Simulation summary

Calculations on Rb3ScPu2Te6 (C2/m, no. 12) with r²SCAN+rVV10 yield a Rb 4p orbital occupancy per atom of 6.0, a Rb 4p-band center vs. VBM (occupied states) of -11.55 eV, a Sc 3d orbital occupancy per atom of 1.6, a Sc 3d-band center vs. VBM (occupied states) of -2.09 eV, a Pu 6d orbital occupancy per atom of 2.1 and a Pu 5f orbital occupancy per atom of 5.3. With DFT-r2SCAN, we obtain for LaPdBeN (P4/nmm, no. 129) a La 5d orbital occupancy per atom of 1.5, a barycentre of the filled part of the La 5d band referenced to the Fermi energy of -3.28 eV, a La 4f orbital occupancy per atom of 0.2, a barycentre of the filled part of the La 4f band referenced to the Fermi energy of -2.86 eV, a Pd 4d orbital occupancy per atom of 9.2 and a barycentre of the filled part of the Pd 4d band referenced to the Fermi energy of -3.65 eV. With r²SCAN+U+rVV10, we obtain for (NH4)2V3O8 (P4bm) a N 2p orbital occupancy per atom of 4.2, a N 2p-band center vs. VBM (occupied states) of -8.86 eV, a H 1s orbital occupancy per atom of 0.4, a H 1s-band center vs. VBM (occupied states) of -8.87 eV, a V 3d orbital occupancy per atom of 3.0 and a V 3d-band center vs. VBM (occupied states) of -4.61 eV. Calculations on NiAu3As8 (R-3, no. 148) with DFT-r2SCAN yield an As 4p orbital occupancy per atom of 3.4 and a barycentre of the filled part of the As 4p band referenced to the Fermi energy of -3.84 eV. Calculations on NiRh5Pt4 (P4/mmm) with DFT-r2SCAN yield a Ni 3d orbital occupancy per atom of 8.7, a barycentre of the filled part of the Ni 3d band referenced to the Fermi energy of -2.12 eV, a Rh 4d orbital occupancy per atom of 8.2, a barycentre of the filled part of the Rh 4d band referenced to the Fermi energy of -2.84 eV, a Pt 5d orbital occupancy per atom of 8.9 and a barycentre of the filled part of the Pt 5d band referenced to the Fermi energy of -3.85 eV. With DFT-r2SCAN, we obtain for KSi2O4(OH) (C2/m, no. 12) an O 2p orbital occupancy per atom of 5.2 and an O 2p-band center vs. VBM (occupied states) of -2.68 eV. Calculations on LaSi2 (C2/m, no. 12) with DFT-r2SCAN yield a La 5d orbital occupancy per atom of 2.3, a barycentre of the filled part of the La 5d band referenced to the Fermi energy of -2.40 eV, a La 4f orbital occupancy per atom of 0.2, a barycentre of the filled part of the La 4f band referenced to the Fermi energy of -2.09 eV, a Si 3p orbital occupancy per atom of 2.7 and a barycentre of the filled part of the Si 3p band referenced to the Fermi energy of -3.68 eV. Calculations on La4SnBi2 (I-42d, no. 122) with r²SCAN+rVV10 yield a La 5d orbital occupancy per atom of 2.1, a barycentre of the filled part of the La 5d band referenced to the Fermi energy of -1.93 eV, a La 4f orbital occupancy per atom of 0.1, a barycentre of the filled part of the La 4f band referenced to the Fermi energy of -1.50 eV, a Sn 5s orbital occupancy per atom of 1.3 and a barycentre of the filled part of the Sn 5s band referenced to the Fermi energy of -7.05 eV. Calculations on LaAgCu2F8 (I-4, no. 82) with r²SCAN+U yield an Ag 4d orbital occupancy per atom of 9.9, an Ag 4d-band center vs. VBM (occupied states) of -0.45 eV, a La 5d orbital occupancy per atom of 0.9, a La 5d-band center vs. VBM (occupied states) of -4.49 eV, a La 4f orbital occupancy per atom of 0.2 and a La 4f-band center vs. VBM (occupied states) of -3.67 eV. With DFT-r2SCAN, we obtain for CaRu4B4 (P4_2/n, no. 86) a Ru 4d orbital occupancy per atom of 7.2, a barycentre of the filled part of the Ru 4d band referenced to the Fermi energy of -3.11 eV, a B 2p orbital occupancy per atom of 2.5 and a barycentre of the filled part of the B 2p band referenced to the Fermi energy of -4.20 eV. With DFT-r2SCAN, we obtain for HfZr2IrAg2Al3 (Amm2, no. 38) a Hf 5d orbital occupancy per atom of 3.0, a barycentre of the filled part of the Hf 5d band referenced to the Fermi energy of -2.12 eV, a Zr 4d orbital occupancy per atom of 3.0, a barycentre of the filled part of the Zr 4d band referenced to the Fermi energy of -1.87 eV, an Ir 5d orbital occupancy per atom of 8.0 and a barycentre of the filled part of the Ir 5d band referenced to the Fermi energy of -3.31 eV. Calculations on HfPdAgAl (F-43m) with DFT-r2SCAN yield a Hf 5d orbital occupancy per atom of 3.1, a barycentre of the filled part of the Hf 5d band referenced to the Fermi energy of -2.72 eV, a Pd 4d orbital occupancy per atom of 9.2, a barycentre of the filled part of the Pd 4d band referenced to the Fermi energy of -3.74 eV, an Ag 4d orbital occupancy per atom of 9.7 and a barycentre of the filled part of the Ag 4d band referenced to the Fermi energy of -5.90 eV. Calculations on MnRuGe4 (I4/mcm, no. 140) with DFT-r2SCAN yield a Mn 3d orbital occupancy per atom of 5.6, a barycentre of the filled part of the Mn 3d band referenced to the Fermi energy of -3.18 eV, a Ru 4d orbital occupancy per atom of 7.4, a barycentre of the filled part of the Ru 4d band referenced to the Fermi energy of -3.20 eV, a Ge 4s orbital occupancy per atom of 1.5 and a barycentre of the filled part of the Ge 4s band referenced to the Fermi energy of -8.76 eV. With r²SCAN+U, we obtain for LaCoB3O7 (Cmme) a B 2p orbital occupancy per atom of 1.0, a B 2p-band center vs. VBM (occupied states) of -6.61 eV, an O 2p orbital occupancy per atom of 4.9 and an O 2p-band center vs. VBM (occupied states) of -4.30 eV. With r²SCAN+rVV10, we obtain for Ba2Ag3SnBi4 (P-4m2, no. 115) a Ba 5p orbital occupancy per atom of 6.0, a barycentre of the filled part of the Ba 5p band referenced to the Fermi energy of -14.42 eV, an Ag 4d orbital occupancy per atom of 9.9, a barycentre of the filled part of the Ag 4d band referenced to the Fermi energy of -4.97 eV, a Sn 5s orbital occupancy per atom of 1.7 and a barycentre of the filled part of the Sn 5s band referenced to the Fermi energy of -7.12 eV. Calculations on Au2ZnSb (R-3m, no. 166) with DFT-r2SCAN yield an Au 5d orbital occupancy per atom of 9.7, a barycentre of the filled part of the Au 5d band referenced to the Fermi energy of -4.81 eV, a Zn 3d orbital occupancy per atom of 10, a barycentre of the filled part of the Zn 3d band referenced to the Fermi energy of -7.64 eV, a Sb 5s orbital occupancy per atom of 1.9 and a barycentre of the filled part of the Sb 5s band referenced to the Fermi energy of -9.31 eV.